Relaxed structures from a DFT study of interstitial O near the interface of SiO2 on the polar faces of 4H-SiC

They can include metastable forms and reference structures, such as a clean host or a free molecule. Learned potentials proposed many of the starting structures, and made any amorphous part.

A periodic cell (C91H8O64Si120, charge -1, net moment 1 μB), relaxed in r2SCAN:
283
Lattice="11.0972 0 0 -0.4268 11.089 0 -0.8096 0.6209 25.9901" pbc="T T T"
C 4.051 4.632 0.499
C 4.92 1.631 0.638
C 3.162 7.62 0.622
C 7.95 1.038 0.726
C 1.876 2.377 0.746
C 0.962 5.297 0.717
C 6.148 6.859 0.692
C 8.267 9.022 0.695
C 2.308 10.555 0.746
C 10.841 0.107 0.752
C 10.004 3.048 0.772
C 7.021 3.886 0.765
C 9.173 6.063 0.801
C 0.173 8.284 0.791
C 5.292 9.811 0.773
Si 3.615 2.894 1.229
Si 2.743 5.849 1.167
Si 6.584 2.171 1.34
Si 5.728 5.126 1.29
Si 7.844 7.317 1.346
Si 4.867 8.081 1.329
Si 1.885 8.814 1.336
Si 7.022 10.317 1.263
Si 1.45 0.657 1.37
Si 0.597 3.574 1.373
Si 8.726 4.314 1.378
Si -0.235 6.58 1.425
Si 9.974 9.495 1.37
Si 4.023 11.038 1.355
Si 9.622 1.361 1.485
C 2.74 5.838 3.117
C 1.458 0.663 3.247
C 6.58 2.147 3.223
C 3.608 2.894 3.154
C 0.609 3.603 3.247
C 8.722 4.352 3.246
C 5.716 5.107 3.187
C 7.863 7.315 3.224
C 4.867 8.067 3.209
C 1.894 8.8 3.221
C 9.989 9.516 3.247
C 7.021 10.307 3.18
C 4.023 11.031 3.231
C 9.59 1.384 3.316
C -0.233 6.566 3.275
Si 5.296 3.383 3.839
Si 2.329 4.121 3.818
Si 7.426 5.59 3.849
Si 4.437 6.337 3.822
Si 1.486 7.067 3.845
Si 6.579 8.567 3.834
Si 6.159 0.425 3.855
Si 3.173 1.174 3.853
Si 0.199 1.89 3.912
Si 8.283 2.63 3.878
Si 10.433 4.835 3.88
Si 9.57 7.799 3.881
Si 3.595 9.302 3.861
Si 0.608 10.021 3.875
Si 8.714 10.746 3.89
C 6.157 0.414 5.744
C 5.297 3.378 5.737
C 2.33 4.121 5.728
C 7.428 5.593 5.737
C 4.441 6.34 5.724
C 1.481 7.066 5.735
C 6.577 8.562 5.73
C 3.172 1.169 5.751
C 0.188 1.891 5.78
C 8.277 2.631 5.75
C 10.428 4.836 5.75
C 9.572 7.801 5.756
C 3.596 9.299 5.751
C 0.61 10.024 5.763
C 8.71 10.751 5.764
Si 1.469 0.663 6.403
Si 9.559 1.398 6.37
Si 6.57 2.135 6.376
Si 3.597 2.888 6.392
Si 0.626 3.62 6.381
Si 8.713 4.356 6.366
Si 5.716 5.108 6.363
Si 2.749 5.84 6.386
Si -0.231 6.563 6.356
Si 7.852 7.324 6.362
Si 4.871 8.064 6.377
Si 1.896 8.792 6.389
Si 9.997 9.527 6.394
Si 7.003 10.275 6.396
Si 4.025 11.022 6.39
C 9.55 1.403 8.224
C 8.713 4.355 8.238
C 5.713 5.111 8.243
C -0.229 6.557 8.213
C 7.85 7.332 8.233
C 1.465 0.666 8.283
C 6.563 2.127 8.256
C 3.597 2.882 8.288
C 0.632 3.618 8.254
C 2.747 5.84 8.28
C 4.873 8.064 8.27
C 1.895 8.79 8.269
C 10 9.532 8.267
C 7.002 10.28 8.284
C 4.023 11.018 8.281
Si 10.024 3.107 8.848
Si 6.978 3.857 8.841
Si 9.15 6.109 8.822
Si 7.86 0.921 8.914
Si 4.866 1.648 8.948
Si 1.893 2.389 8.949
Si 4.019 4.606 8.928
Si 1.04 5.336 8.912
Si 6.152 6.833 8.897
Si 3.172 7.567 8.942
Si 0.184 8.27 8.876
Si 8.29 9.047 8.91
Si 5.297 9.784 8.933
Si 2.314 10.516 8.921
Si -0.695 11.284 8.884
C -0.327 0.256 10.725
C 10.035 3.114 10.709
C 6.972 3.849 10.691
C 9.142 6.11 10.669
C 0.166 8.192 10.712
C 7.852 0.934 10.826
C 1.893 2.389 10.85
C 4.031 4.605 10.832
C 1.048 5.321 10.822
C 6.16 6.833 10.793
C 3.178 7.571 10.842
C 8.294 9.049 10.798
C 5.308 9.786 10.839
C 2.364 10.531 10.79
C 4.869 1.652 10.877
Si 8.717 4.36 11.108
Si 9.562 1.447 11.438
Si 5.763 5.096 11.397
Si -0.268 6.535 11.38
Si 7.883 7.31 11.388
Si 10.068 9.559 11.371
Si 7.026 10.281 11.445
Si 1.415 0.619 11.486
Si 6.589 2.168 11.457
Si 3.582 2.894 11.512
Si 0.603 3.607 11.467
Si 2.758 5.848 11.465
Si 4.885 8.062 11.478
Si 1.823 8.81 11.501
Si 4.019 10.999 11.505
O 0.531 10.001 12.133
C 8.741 4.348 12.833
C 5.827 5.089 13.28
C -0.268 6.538 13.296
C 7.914 7.273 13.291
C 7.024 10.293 13.342
C 1.517 0.798 13.379
C 6.625 2.185 13.393
C 0.566 3.651 13.437
C 2.798 5.842 13.375
C 4.95 8.054 13.429
C 1.971 8.719 13.431
C 9.937 9.55 13.356
C 4.021 10.986 13.437
C 9.596 1.478 13.45
C 3.61 2.938 13.481
Si 7.642 5.447 13.806
Si 8.361 2.892 13.891
Si 10.201 4.809 13.856
Si 4.565 6.301 13.935
Si 9.611 7.79 13.868
Si 0.686 10.071 13.898
Si 6.168 0.437 13.975
Si 3.185 1.189 14.023
Si 5.362 3.426 13.972
Si 1.445 7.04 13.952
Si 6.684 8.531 13.972
Si 8.715 10.825 13.962
Si 0.242 1.913 14.058
Si 2.265 4.192 14.055
Si 3.602 9.2 14.098
C 8.721 4.424 15.158
H 1.221 7.018 15.395
O 9.55 7.938 15.504
O 6.075 0.445 15.597
O 5.531 3.628 15.612
O 4.803 6.165 15.572
O 7.009 8.571 15.611
O 0.709 10.233 15.579
O 8.733 10.544 15.597
O 2.992 1.075 15.664
O 0.423 1.687 15.733
O 2.036 4.466 15.686
O 3.426 8.982 15.74
Si 8.506 9.018 16.139
H 8.702 4.468 16.243
Si 1.555 0.569 16.253
Si 5.207 4.917 16.534
H 10.428 1.712 17.141
Si 2.43 5.134 17.112
O 2.474 6.751 17.127
Si 6.236 0.742 17.157
Si 3.114 8.248 17.159
O 7.461 1.781 17.33
O 3.911 4.574 17.444
O 6.301 5.288 17.665
O 8.775 8.968 17.712
O 4.908 1.444 17.784
O 1.68 0.432 17.864
O 4.557 8.15 17.876
O 6.095 10.395 17.873
O 10.023 1.511 18.001
O 2.11 9.1 18.11
O 1.524 4.584 18.341
Si 8.614 2.149 18.398
O 8.741 3.772 18.525
O 8.978 6.483 18.698
Si 5.608 9.067 18.669
Si 8.422 7.99 18.942
Si 1.504 10.337 18.959
O 6.814 8.07 19.077
Si 4.583 2.221 19.169
O 3.022 2.612 19.308
Si 5.906 5.046 19.257
O 5.521 3.488 19.428
Si 8.723 5.08 19.482
Si 1.904 3.71 19.663
H 4.857 5.937 19.741
O 0.091 10.038 19.679
O 8.144 1.464 19.794
O 4.909 9.582 20.02
O 7.252 5.241 20.141
O 0.552 2.998 20.207
O 2.535 10.672 20.192
O 4.987 1.183 20.335
O 9.088 8.58 20.279
O 9.822 4.871 20.644
Si 4.083 10.778 20.696
Si -0.991 9.703 20.826
O 2.444 4.667 20.89
Si 8.67 1.173 21.285
Si -0.501 3.604 21.294
O 9.246 10.986 21.314
O 9.538 2.477 21.727
O 1.045 6.71 21.753
O -0.228 9.043 22.097
O 7.36 0.944 22.232
Si 1.652 5.263 22.178
O 4.525 10.675 22.253
O 0.417 4.226 22.502
Si 0.187 7.643 22.761
Si 5.629 11.538 23.084
O 9.955 6.798 23.195
O 2.527 5.535 23.512
O 5.225 1.59 23.838
O 8.825 4.458 24.088
O 1.13 7.909 24.056
O 4.078 3.702 24.214
O 9.757 2.03 24.31
O 5.076 5.986 24.308
O 3.925 8.175 24.263
O 6.663 8.252 24.269
O 2.375 10.107 24.325
O 8.704 10.37 24.326
O 6.161 10.665 24.323
O -0.008 11.239 24.322
O 2.62 1.572 24.353
Si 9.58 5.877 24.463
Si 3.67 5.181 24.609
Si 4.064 2.207 24.748
Si 5.313 7.511 24.817
Si 2.432 8.554 24.767
Si 7.311 9.669 24.836
Si 1.492 11.313 24.896
Si 9.625 11.623 24.881
Si 8.791 3.121 25.038
O 7.439 2.141 25.316
O -0.104 5.663 25.275
O 8.535 6.763 25.341
H 0.987 3.009 25.641
H 6.241 4.495 25.661
H -0.655 8.86 25.686
H 4.448 10.441 25.671

A periodic cell (C91H8O64Si120, net moment 2 μB), relaxed in r2SCAN:
283
Lattice="11.0972 0 0 -0.4268 11.089 0 -0.8096 0.6209 25.9901" pbc="T T T"
C 4.059 4.626 0.5
C 4.927 1.625 0.64
C 3.169 7.614 0.621
C 7.958 1.031 0.727
C 1.884 2.371 0.748
C 0.969 5.29 0.717
C 6.155 6.853 0.692
C 8.274 9.016 0.694
C 2.315 10.549 0.748
C 10.848 0.101 0.752
C 10.011 3.041 0.774
C 7.029 3.879 0.767
C 9.18 6.055 0.804
C 0.181 8.278 0.792
C 5.3 9.805 0.774
Si 3.623 2.889 1.227
Si 2.751 5.843 1.163
Si 6.592 2.164 1.338
Si 5.735 5.12 1.287
Si 7.851 7.31 1.343
Si 4.875 8.075 1.325
Si 1.893 8.807 1.333
Si 7.03 10.31 1.259
Si 1.457 0.65 1.368
Si 0.604 3.568 1.371
Si 8.734 4.306 1.378
Si -0.228 6.574 1.424
Si 9.981 9.488 1.367
Si 4.03 11.032 1.352
Si 9.63 1.354 1.483
C 2.748 5.831 3.118
C 1.466 0.657 3.249
C 6.59 2.14 3.226
C 3.616 2.888 3.155
C 0.617 3.596 3.25
C 5.725 5.101 3.188
C 7.871 7.307 3.226
C 4.875 8.061 3.209
C 1.902 8.794 3.222
C 9.997 9.51 3.248
C 7.03 10.301 3.181
C 4.031 11.025 3.232
C 9.598 1.377 3.319
C 8.731 4.344 3.251
C -0.225 6.559 3.277
Si 3.182 1.168 3.848
Si 5.306 3.376 3.836
Si 2.337 4.114 3.814
Si 7.434 5.583 3.847
Si 4.445 6.33 3.818
Si 1.494 7.06 3.841
Si 6.588 8.56 3.829
Si 6.168 0.418 3.852
Si 0.207 1.884 3.909
Si 8.294 2.621 3.879
Si 10.441 4.828 3.878
Si 9.578 7.792 3.876
Si 3.604 9.296 3.856
Si 0.616 10.015 3.869
Si 8.722 10.739 3.887
C 6.167 0.408 5.746
C 5.308 3.371 5.74
C 2.338 4.114 5.729
C 7.438 5.584 5.74
C 4.45 6.334 5.724
C 1.489 7.061 5.737
C 6.586 8.556 5.731
C 3.182 1.164 5.751
C 0.197 1.884 5.784
C 8.29 2.62 5.761
C 10.437 4.829 5.754
C 9.58 7.793 5.757
C 3.605 9.294 5.751
C 0.619 10.018 5.764
C 8.719 10.743 5.768
Si 1.481 0.658 6.393
Si 9.574 1.385 6.372
Si 6.581 2.128 6.375
Si 3.608 2.883 6.386
Si 0.635 3.615 6.377
Si 8.723 4.348 6.366
Si 5.725 5.102 6.359
Si 2.758 5.834 6.379
Si -0.223 6.556 6.351
Si 7.86 7.317 6.357
Si 4.88 8.058 6.37
Si 1.905 8.787 6.381
Si 10.006 9.518 6.384
Si 7.011 10.269 6.392
Si 4.035 11.017 6.383
C 9.568 1.388 8.249
C 8.725 4.345 8.246
C 5.722 5.106 8.245
C -0.222 6.551 8.215
C 7.857 7.324 8.234
C 1.48 0.663 8.282
C 6.577 2.12 8.261
C 3.609 2.879 8.288
C 0.64 3.613 8.259
C 2.754 5.835 8.279
C 4.881 8.06 8.268
C 1.902 8.787 8.27
C 10.008 9.521 8.268
C 7.011 10.275 8.287
C 4.035 11.016 8.28
Si 6.986 3.852 8.841
Si 9.157 6.102 8.82
Si 7.87 0.913 8.921
Si 4.877 1.647 8.945
Si 1.906 2.391 8.939
Si 10.036 3.099 8.856
Si 4.028 4.604 8.923
Si 1.048 5.333 8.908
Si 6.158 6.828 8.892
Si 3.181 7.561 8.926
Si 0.191 8.261 8.866
Si 8.291 9.039 8.901
Si 5.304 9.781 8.927
Si 2.33 10.516 8.909
Si -0.659 11.254 8.871
C -0.309 0.259 10.746
C 10.046 3.098 10.724
C 6.975 3.848 10.695
C 9.144 6.106 10.672
C 0.167 8.193 10.713
C 7.867 0.929 10.838
C 1.907 2.406 10.847
C 4.034 4.612 10.833
C 1.05 5.324 10.822
C 6.159 6.833 10.792
C 3.181 7.573 10.83
C 8.283 9.042 10.798
C 5.307 9.789 10.838
C 2.363 10.539 10.786
C 4.876 1.656 10.879
Si 8.716 4.355 11.114
Si 5.764 5.099 11.399
Si -0.269 6.528 11.383
Si 7.875 7.298 11.392
Si 1.843 8.807 11.437
Si 10.026 9.504 11.38
Si 1.468 0.669 11.488
Si 9.555 1.455 11.489
Si 6.594 2.172 11.467
Si 3.597 2.907 11.518
Si 0.609 3.616 11.474
Si 2.759 5.852 11.461
Si 4.887 8.065 11.472
Si 7.017 10.281 11.453
Si 4.026 11.007 11.5
O 0.443 10.056 12.1
C 8.738 4.348 12.839
C 5.82 5.099 13.282
C -0.283 6.541 13.298
C 7.898 7.276 13.294
C 7.011 10.298 13.347
C 1.52 0.811 13.375
C 6.62 2.193 13.402
C 0.563 3.659 13.437
C 2.787 5.871 13.373
C 4.928 8.067 13.422
C 1.921 8.77 13.363
C 9.914 9.548 13.37
C 4.014 11.005 13.431
C 9.591 1.482 13.471
C 3.605 2.957 13.488
Si 7.633 5.45 13.812
Si 8.351 2.901 13.911
Si 10.194 4.811 13.865
Si 4.556 6.314 13.94
Si 1.42 7.069 13.93
Si 9.591 7.782 13.884
Si 0.642 10.11 13.906
Si 6.159 0.447 13.985
Si 3.185 1.207 14.035
Si 5.357 3.439 13.983
Si 6.666 8.539 13.98
Si 8.694 10.829 13.978
Si 0.241 1.928 14.066
Si 2.255 4.216 14.063
Si 3.578 9.233 14.073
C 8.715 4.433 15.166
H 1.228 7.113 15.376
O 9.535 7.939 15.514
O 6.062 0.449 15.602
O 5.528 3.645 15.617
O 4.797 6.178 15.571
O 6.994 8.572 15.612
O 0.692 10.253 15.573
O 8.722 10.541 15.605
O 2.99 1.076 15.67
O 0.431 1.704 15.73
O 2.006 4.495 15.682
O 3.36 8.973 15.695
Si 8.488 9.018 16.157
Si 1.55 0.582 16.268
H 8.694 4.478 16.252
Si 5.195 4.932 16.544
Si 2.408 5.148 17.119
O 2.45 6.765 17.113
Si 3.09 8.261 17.144
Si 6.233 0.752 17.166
H 10.428 1.753 17.156
O 7.462 1.788 17.322
O 3.89 4.586 17.433
O 6.284 5.302 17.674
O 8.759 8.969 17.723
O 4.903 1.454 17.781
O 4.55 8.176 17.823
O 1.663 0.439 17.871
O 6.097 10.403 17.873
O 10.018 1.523 18.004
O 2.101 9.119 18.096
O 1.507 4.594 18.344
Si 8.606 2.158 18.404
O 8.726 3.781 18.525
O 8.96 6.488 18.705
Si 5.59 9.074 18.657
Si 8.399 7.992 18.957
Si 1.486 10.339 18.969
O 6.788 8.071 19.069
Si 4.569 2.226 19.171
O 3.006 2.617 19.292
Si 5.894 5.052 19.271
O 5.505 3.495 19.427
Si 8.712 5.084 19.491
Si 1.892 3.713 19.666
H 4.842 5.943 19.749
O 0.069 10.024 19.669
O 8.135 1.465 19.793
O 4.867 9.578 19.996
O 0.539 3.002 20.206
O 7.241 5.244 20.151
O 2.51 10.675 20.202
O 4.967 1.182 20.331
O 9.057 8.588 20.292
O 9.815 4.876 20.647
Si 4.063 10.777 20.696
Si 10.093 9.702 20.831
O 2.441 4.664 20.889
Si 8.664 1.176 21.287
Si -0.509 3.608 21.299
O 9.247 10.995 21.314
O 9.525 2.483 21.728
O 1.049 6.71 21.754
O -0.233 9.039 22.093
O 7.354 0.94 22.229
Si 1.652 5.261 22.18
O 4.526 10.665 22.245
O 0.414 4.227 22.503
Si 0.188 7.643 22.761
Si 5.627 11.526 23.082
O 9.96 6.795 23.197
O 2.53 5.529 23.513
O 5.224 1.575 23.841
O 8.831 4.453 24.09
O 1.133 7.911 24.055
O 4.087 3.695 24.214
O 9.765 2.023 24.309
O 5.083 5.979 24.308
O 3.933 8.169 24.263
O 6.674 8.241 24.27
O 2.388 10.105 24.327
O 8.709 10.364 24.326
O 6.163 10.652 24.318
O -0.002 11.228 24.324
O 2.619 1.572 24.357
Si 9.587 5.871 24.463
Si 3.676 5.174 24.605
Si 4.067 2.201 24.747
Si 5.32 7.504 24.814
Si 2.439 8.551 24.763
Si 7.317 9.661 24.833
Si 1.498 11.308 24.895
Si 9.631 11.616 24.878
Si 8.797 3.114 25.036
O 7.445 2.132 25.318
O -0.097 5.656 25.277
O 8.543 6.756 25.345
H 0.995 3.003 25.642
H 6.249 4.488 25.663
H -0.648 8.852 25.687
H 4.456 10.436 25.671

A periodic cell (C91H8O64Si120), relaxed in r2SCAN:
283
Lattice="11.0972 0 0 -0.4268 11.089 0 -0.8096 0.6209 25.9901" pbc="T T T"
C 4.063 4.64 0.486
C 4.926 1.641 0.634
C 3.174 7.625 0.611
C 10.852 0.107 0.75
C 7.961 1.039 0.714
C 1.885 2.383 0.737
C 0.974 5.301 0.71
C 6.162 6.864 0.681
C 8.279 9.023 0.688
C 2.318 10.558 0.737
C 10.014 3.052 0.769
C 7.035 3.889 0.755
C 9.184 6.065 0.797
C 0.184 8.287 0.78
C 5.302 9.817 0.764
Si 3.623 2.904 1.216
Si 2.755 5.854 1.151
Si 7.034 10.32 1.247
Si 6.596 2.176 1.324
Si 5.741 5.131 1.273
Si 7.856 7.319 1.336
Si 4.88 8.085 1.313
Si 1.896 8.817 1.32
Si 4.032 11.044 1.34
Si 1.46 0.661 1.357
Si 0.606 3.58 1.363
Si 8.738 4.317 1.372
Si -0.225 6.584 1.415
Si 9.985 9.495 1.359
Si 9.633 1.363 1.474
C 3.619 2.903 3.141
C 2.751 5.844 3.102
C 1.468 0.67 3.236
C 6.596 2.153 3.211
C 0.618 3.612 3.24
C 8.736 4.357 3.244
C 5.731 5.112 3.172
C 7.878 7.318 3.216
C 4.88 8.071 3.195
C 1.905 8.804 3.208
C 10.002 9.519 3.238
C 7.036 10.312 3.168
C 4.035 11.037 3.217
C 9.602 1.389 3.306
C -0.222 6.572 3.268
Si 6.173 0.43 3.833
Si 3.185 1.181 3.829
Si 5.31 3.389 3.818
Si 2.339 4.129 3.799
Si 7.438 5.595 3.837
Si 4.448 6.339 3.799
Si 1.496 7.07 3.827
Si 6.594 8.57 3.813
Si 3.607 9.306 3.837
Si 0.209 1.899 3.894
Si 8.3 2.634 3.867
Si 10.445 4.846 3.873
Si 9.583 7.804 3.871
Si 0.619 10.027 3.855
Si 8.731 10.752 3.872
C 6.174 0.42 5.724
C 3.183 1.178 5.729
C 8.3 2.636 5.747
C 5.313 3.384 5.72
C 2.34 4.13 5.711
C 7.442 5.598 5.73
C 4.452 6.338 5.701
C 1.492 7.069 5.721
C 6.593 8.566 5.711
C 3.608 9.303 5.729
C 0.623 10.032 5.747
C 0.197 1.906 5.765
C 10.441 4.853 5.753
C 9.586 7.81 5.755
C 8.733 10.759 5.75
Si 6.59 2.142 6.348
Si 5.729 5.112 6.345
Si 7.865 7.33 6.349
Si 4.884 8.06 6.335
Si 1.475 0.678 6.365
Si 9.581 1.399 6.366
Si 3.61 2.9 6.356
Si 0.638 3.633 6.363
Si 8.727 4.365 6.359
Si 2.762 5.846 6.364
Si -0.216 6.581 6.358
Si 1.906 8.792 6.354
Si 10.014 9.535 6.382
Si 7.027 10.282 6.358
Si 4.038 11.029 6.352
C 1.466 0.688 8.243
C 9.578 1.399 8.242
C 6.588 2.137 8.228
C 0.643 3.635 8.245
C 8.73 4.365 8.238
C 5.727 5.115 8.232
C -0.213 6.587 8.238
C 7.862 7.339 8.228
C 4.886 8.051 8.221
C 1.902 8.787 8.234
C 7.034 10.287 8.238
C 4.034 11.022 8.248
C 3.607 2.899 8.253
C 2.759 5.848 8.268
C 10.017 9.541 8.271
Si 10.038 3.115 8.841
Si 6.993 3.865 8.829
Si 9.162 6.122 8.822
Si 5.339 9.763 8.834
Si 2.293 10.518 8.829
Si 7.874 0.922 8.891
Si 4.887 1.678 8.876
Si 1.909 2.406 8.904
Si 4.033 4.616 8.909
Si 1.052 5.353 8.904
Si 6.163 6.836 8.881
Si 3.189 7.576 8.9
Si 0.202 8.305 8.896
Si 8.303 9.054 8.893
Si -0.661 11.275 8.897
C 10.049 3.105 10.703
C 6.981 3.853 10.685
C 9.161 6.131 10.673
C 5.349 9.762 10.696
C 2.279 10.524 10.678
C 7.877 0.929 10.805
C 4.883 1.675 10.799
C 1.907 2.417 10.818
C 4.035 4.613 10.822
C 1.051 5.351 10.817
C 6.159 6.842 10.787
C 3.193 7.583 10.818
C 0.204 8.305 10.795
C 8.3 9.06 10.796
C -0.658 11.287 10.799
Si 8.729 4.365 11.101
Si 4.02 10.989 11.108
Si 1.493 0.684 11.409
Si 9.585 1.432 11.439
Si 6.603 2.158 11.441
Si 5.768 5.103 11.393
Si -0.257 6.573 11.402
Si 7.879 7.313 11.391
Si 1.911 8.824 11.434
Si 10.023 9.554 11.401
Si 7.007 10.293 11.424
Si 3.596 2.898 11.494
Si 0.602 3.628 11.452
Si 2.764 5.855 11.457
Si 4.893 8.088 11.47
O 3.897 10.608 12.651
C 8.735 4.352 12.826
C 1.513 0.691 13.293
C 5.813 5.094 13.28
C -0.288 6.545 13.308
C 7.898 7.287 13.294
C 1.89 8.818 13.338
C 10.027 9.573 13.277
C 6.996 10.292 13.329
C 9.573 1.455 13.409
C 6.607 2.175 13.383
C 0.559 3.628 13.412
C 2.778 5.87 13.365
C 4.906 8.075 13.447
C 3.587 2.932 13.467
Si 7.634 5.45 13.806
Si 8.351 2.888 13.875
Si 10.192 4.801 13.857
Si 4.548 6.306 13.948
Si 1.417 7.083 13.919
Si 9.595 7.829 13.862
Si 0.635 10.066 13.919
Si 8.727 10.78 13.926
Si 0.203 1.875 13.992
Si 5.349 3.424 13.966
Si 2.24 4.209 14.044
Si 6.651 8.537 13.98
C 4.026 11.005 14.02
Si 6.246 0.459 14.133
Si 3.123 1.235 14.156
Si 3.535 9.174 14.235
C 8.715 4.407 15.153
H 1.264 7.105 15.371
O 9.531 7.956 15.497
O 5.512 3.606 15.602
O 4.755 6.129 15.584
O 6.979 8.584 15.616
O 0.716 10.258 15.567
O 8.747 10.522 15.561
O 6.396 0.532 15.727
O 0.282 1.638 15.663
O 1.979 4.478 15.664
O 2.795 1.304 15.762
O 3.233 8.723 15.778
Si 8.481 9.021 16.149
H 8.696 4.441 16.24
Si 1.428 0.607 16.302
Si 5.162 4.877 16.545
H 10.29 1.755 17.058
Si 2.366 5.049 17.138
Si 6.262 0.794 17.29
O 2.376 6.659 17.266
Si 3.01 8.149 17.27
O 3.858 4.496 17.427
O 7.391 1.908 17.546
O 6.252 5.245 17.677
O 8.735 8.98 17.722
O 4.855 1.464 17.768
O 4.488 8.153 17.913
O 1.153 11.491 17.891
O 9.994 1.542 17.956
O 6.031 10.421 17.983
O 2.021 9.065 18.17
O 1.453 4.44 18.326
Si 8.646 2.216 18.493
O 8.821 3.832 18.594
Si 5.541 9.058 18.726
O 8.969 6.542 18.792
Si 8.375 8.041 18.985
Si 1.44 10.325 19.006
O 6.763 8.065 19.08
Si 4.534 2.205 19.184
Si 5.873 5.03 19.28
O 2.965 2.543 19.366
O 5.443 3.488 19.476
Si 8.721 5.128 19.558
Si 1.845 3.649 19.696
H 4.833 5.944 19.741
O 0.029 10.053 19.724
O 8.238 1.494 19.876
O 4.831 9.515 20.09
O 7.221 5.228 20.158
O 2.493 10.681 20.211
O 4.996 1.134 20.297
O 0.483 2.985 20.276
O 8.978 8.694 20.323
O 9.8 4.924 20.74
Si 4.044 10.762 20.723
O 2.407 4.658 20.868
Si 10.064 9.741 20.893
Si 8.69 1.214 21.386
Si -0.528 3.644 21.376
O 9.286 11.047 21.444
O 1.05 6.725 21.742
O 9.499 2.545 21.84
O -0.251 9.037 22.12
Si 1.661 5.281 22.173
O 7.345 0.958 22.266
O 4.492 10.705 22.279
O 0.432 4.257 22.551
Si 0.19 7.641 22.766
Si 5.616 11.543 23.107
O 9.961 6.794 23.193
O 2.563 5.571 23.483
O 5.236 1.602 23.87
O 8.835 4.458 24.085
O 1.139 7.906 24.055
O 4.061 3.706 24.198
O 2.619 1.573 24.346
O 9.79 2.035 24.328
O 5.101 5.983 24.303
O 3.94 8.171 24.254
O 6.683 8.248 24.258
O 2.388 10.106 24.316
O 8.703 10.381 24.322
O 6.151 10.652 24.33
O 0 11.222 24.32
Si 9.59 5.874 24.46
Si 3.684 5.192 24.592
Si 4.056 2.218 24.748
Si 5.331 7.511 24.804
Si 2.446 8.553 24.755
Si 7.318 9.668 24.829
Si 1.5 11.309 24.886
Si 9.638 11.621 24.88
Si 8.807 3.123 25.034
O 7.458 2.137 25.307
O -0.092 5.662 25.271
O 8.545 6.761 25.338
H 0.994 3.017 25.632
H 6.261 4.5 25.65
H -0.647 8.861 25.675
H 4.457 10.446 25.662
